First-principles data

HfSn3O8 [P2/m] by SCAN -> reciprocal of the direction-averaged inverse hole effective mass 1.579 mₑ